crystal & space group & method & formation energy from the elements [eV atom⁻¹] \\
\hline
SnNi9Ta2 & P4/mmm, No. 123 & DFT (r2SCAN) & -0.23 \\
GaCuY2 & P4/mmm, No. 123 & DFT (r2SCAN) & -0.44 \\